DFT results

optB88-vdW//rev-vdW-DF2 run on reaction Mo(N(CH3)2)4* → Mo(CH3NCH2)(N(CH3)2)3* + H* on Mo(110) precovered with 1.7 N(CH3)2 per nm², 1.75 nm² of surface per periodic cell (remark: the same calculation in rev-vdW-DF2 missed its lab check on clean surfaces' barriers) finished: energy barrier for the surface reaction from the adsorbed initial state = 0.50 eV, transition-state energy referenced to the vapor-phase reactant = -3.19 eV, ΔE_TS relative to the clean surface (gas-phase reference for both) = 0.34 eV
r2SCAN ΔSCF on r2SCAN+rVV10 geometries run on hydroxylated monoclinic HfO2(-111), with 2.3 terminal OH and 2.3 bridging OH per nm², Hf atom (in C4H13HfN2O; bonded to O and 2 N, and to 2 O of the surface) of the adsorbed product of the step O-Hf(NMe2)3* + H2O → O-Hf(NMe2)2(OH)* + HNMe2 (earlier: Hf(NMe2)4 binds at O-H and loses NMe2 as HNMe2), coverage 0.76 per nm² (remark: not checked against measurements; the product may have lower forms; less sure for a transition metal in a compound) finished: ΔBE(Hf 4f7/2) vs. Hf bound to 4 N in Hf(NMe2)4(g) = 0.75 eV, initial-state part of the Hf 4f7/2 shift (relative to Hf bonded to 4 N in gaseous Hf(NMe2)4) = 1.43 eV, final-state (screening) part of the Hf 4f7/2 shift (relative to Hf bonded to 4 N in gaseous Hf(NMe2)4) = -0.68 eV
PBEsol on rescaled r2SCAN geometries run on Rh in Fm-3m, O trapped at a vacancy, O next to 3 Rh, including the vacancy's formation, O taken from O2 gas (remark: not checked against measurements) finished: energy of solution ΔE_sol (ZPE not included) = 1.63 eV, energy of solution corrected for zero-point vibrations using r2SCAN frequencies = 1.66 eV
LAK ΔSCF on r2SCAN geometries run on amorphous InGaZnO4, Zn atom (with a share of the trapped electrons; neighbours O at 1.92, 1.96 and 2.01 Å; nearest metal In at 2.63 Å; 2.15 Å from the defect) at an O vacancy holding one H (charge -1; as H on metal; the missing O was bonded to 2 In and 1 Zn; nearest metals In at 1.9 Å, Zn at 2.2 Å, In at 2.2 Å, Ga at 3.3 Å and Ga at 3.6 Å) (remark: not checked against measurements; a learned potential made the glass; it may ionize in a larger cell; metals trap two of the electrons, and in HSE06 such forms are almost never as stable as charge +1; includes a lasting rearrangement of the glass; without the cell's charged background, about 0.2 eV higher per unit of positive charge) finished: Zn 2p core-level binding energy shift relative to the Zn average in the defect-free film = -0.58 eV
PBEsol ΔSCF on r2SCAN+rVV10 geometries run on Ru(0001) slab with H adatoms in threefold fcc sites at full monolayer coverage, F atom (bonded to 3 Ru of the surface) of reacted XeF2 (split into Xe (with no bond to the surface), F (on Ru) and HF (with H from the slab, with no bond to the surface)), areal coverage of 0.99 per square nanometer (remark: not checked against measurements; other products may be lower) finished: chemical shift of the fluorine 1s binding energy relative to fluorine bonded to xenon in XeF₂ vapour, corrected by adding the work function of the adsorbate-free surface = -3.32 eV
r2SCAN ΔSCF on r2SCAN+rVV10 geometries run on amorphous SiO2 with 4.1 OH per nm², N atom (in a molecule with no bond to the surface; bonded to H, C and N; donating an H bond to O) of intact adsorbed 1,2,4-triazole, coverage 0.69 per nm² (remark: not checked against measurements; one small patch, and a learned potential made the glass; the surface is metastable, as it has a lower form) finished: core-level N 1s binding-energy shift (relative to N bonded to H, C and N in gaseous triazole) = -0.26 eV, initial-state part of the N 1s shift (relative to N bonded to H, C and N in gaseous triazole) = 0.63 eV, final-state (screening) part of the N 1s shift (relative to N bonded to H, C and N in gaseous triazole) = -0.89 eV
LC-ωPBE-D3(BJ)/SMD//B3LYP-D4 run on the aqueous cleavage of the Zr-N bond of Zr(OH)3-NHZr(OH)3 (a cluster model of the oxidised surface of a nitride of Zr) by OH⁻, 3 further explicit waters, etchant at 1 mol/L, hydrolysis (remark: this method missed its lab check; the change with temperature is unreliable; rough, as its top isn't a saddle; the metal has fewer neighbors than in many solids, so may react far more easily than its film; the metal may hold too few waters; ωB97M-V's barriers on metals are below measured ones; forms with a further bridge, which can be much lower, were left out) finished: per-bond log10 TST rate (rate in s⁻¹) for 1 M etchant at T = 80 °C = 6.2
rev-vdW-DF2//r2SCAN+rVV10 run on dimerized Si(100)-(2×1) surface saturated with one H atom per dimer atom, reaction Si-H* + PCl3 → Si-Cl* + PHCl2, cell footprint 1.18 nm² (remark: r2SCAN+rVV10 missed its lab check on barriers) finished: ΔE‡ (from the adsorbed state) = 1.10 eV, saddle-point energy relative to the isolated reactants = 0.78 eV
r2SCAN+rVV10 run on metal-ferroelectric-metal stack of (001)-oriented P4mm PbTiO₃ and Pt(001) electrodes at zero bias, 21 cation planes thick, ending in PbO, fcc Pt strained to fit the film, abrupt single-domain model, planes counted from the interface that the polarization points away from (remark: not checked against measurements) finished: average Bader charge of the cations in cation plane 19 = 1.43 e, average Bader charge of the cations in cation plane 20 = 2.29 e, average Bader charge of the cations in cation plane 21 = 1.16 e
HSE06 on r2SCAN geometries run on amorphous InGaZnO_x (In/Ga/Zn molar ratio 2/1/3), Zn atom (bonded to 5 O; 2.15 Å from the defect) at an O vacancy holding two H (charge +2; as one H on metal and a hydroxyl; the missing O was bonded to 1 In and 3 Zn; nearest metals Zn at 1.7 Å, Zn at 2.2 Å, Zn at 2.2 Å, In at 2.5 Å and Zn at 3.0 Å) (remark: such values missed their lab check; a learned potential made the glass) finished: QCC C_Q for Zn-67 = -24.8 MHz
HSE06-D3(BJ)//r2SCAN+rVV10 run on hydroxylated anatase TiO₂(001), OH_t density = 4.7 nm⁻² (t = terminal), reaction O-H* + Hf(NMe2)4 → O-Hf(NMe2)3* + HNMe2 (first ligand exchange), cell cross-section 1.28 nm² parallel to the surface (remark: not checked against measurements; charge probably enters the slab's conduction band, so it's sensitive to the k-mesh and method) finished: reaction energy at the most stable site found, from separated reactants to separated products = -1.96 eV
ωB97M-V//ωB97X-D3(BJ) run on gas-phase reaction WOS₂⁻ → WOS + S⁻ (remark: not checked against measurements; a ground state's spin is unsure; spin-contaminated) finished: dissociation energy (T = 0 K) = 6.21 eV
r2SCAN+rVV10 run on t-ZrO₂ (101) slab in vacuum (P42/nmc, 5 cation layers), orientation given for a 3.6 × 3.6 × 5.2 Å bulk cell, each surface carrying 1 adsorbed H₂O per 45 Å² (remark: not checked against measurements; sensitive to the arrangement of H) finished: magnitude of the vacuum-level offset between the two faces = 0.00 eV, ionization energy shift with respect to the bare film (referenced to the bulk band edge, average of both faces) = -0.37 eV
r2SCAN+rVV10 run on Al(111) whose terrace holds 8.2 F atoms per nm², etch step *AlF + *F → AlF2(g) (the Al is an adatom, and takes F from the terrace), simulation cell with a 1.10 nm² cross-section parallel to the surface (remark: not checked against measurements; other bonds change too; the initial surface has a lower form) finished: reaction energy to the adsorbed products, before desorption = -1.26 eV
r2SCAN+rVV10 run on monoclinic HfO₂ (P21/c) alloyed with Al and Ta at 6.25% and 6.25% of the metal sites, respectively, Hf₂₈Al₂Ta₂O₆₄ SQS supercell, one configuration, matched to the polar phase's (001) plane at -2% biaxial strain, own lowest-energy orientation finished: average volume per cation = 32.91 Å3, mean in-plane stress (tensile positive) = -7.9 GPa
DD-PBE0 on r2SCAN geometries run on interstitial Ge solute atom in organically modified silicate glass (SiCOH) with two methyl groups to every three Si, Fermi level at the middle of the band gap (remark: not checked against measurements; the glass is a bond-switching model; no lower charge was tried) finished: energetically favored charge state = 0.00 e